Calculated properties

1. monoclinic O2Zr, Ge-on-Zr substitution neighboring a C-on-O substitution, charge -1, spin 1/2, on the O site with 4 Zr at a mean 2.21 Å, about C1 symmetry, nucleus: Zr with 6 O at 2.02 to 2.34 Å and 1 C at 2.32 Å, 2.32 Å from the atom with the most spin: PBEsol on HSE06 geometries (remark: this charge is never the stable one) quadrupole interaction constant eQV_zz/h for zirconium-91 -34.2 MHz, Voronoi spin population of the atom 0.024 electrons